According to rev-vdW-DF2, NiCoSi$_2$ (Pmc2$_1$) has a DOS within ~0.2 eV of E$_F$ of 0.329 states/eV per atom.

According to MACE-MPA-0 (machine-learned potential), TiIrO4 (Cmmm) has a bulk modulus B$_0$ of 207 GPa.

According to PBE+D3(BJ), GaIn$_2$N$_3$(11$\bar{2}$0) (P3m1) (6.8 Å film) has an ionization energy of 5.30 eV.

At the DFT-r2SCAN level, MoTaN$_2$ (P3m1) shows a DOS within ~0.2 eV of E$_F$ of 0.596 states/eV per atom and a mean carrier speed at the Fermi energy of 3.047 10⁵ m/s.

At the DFT-PBEsol level, AlGaInAs$_3$(100) (Imm2) (6.2 Å film) shows a γ$_{surf}$ of 0.71 J/m².

According to DFT-PBE, the neutral Ca vacancy (3-fold site) in orthorhombic dicalcium silicide (24-atom cell, Ca-rich) (remark: doubtful: it includes the strain energy of another functional's geometry) has a defect formation enthalpy ΔH$_f$ of 2.64 eV.

According to PET-OMAD-S (machine-learned potential), the (100) surface of HfZrN2 (Pmmn) (6.3 Å film) has a γ$_{surf}$ of 2.49 J/m².

At the DFT-r2SCAN level, the neutral In vacancy in InKTe$_2$ (I4/mcm) (32-atom cell, from the pure elements) shows a defect formation enthalpy ΔH$_f$ of 4.14 eV.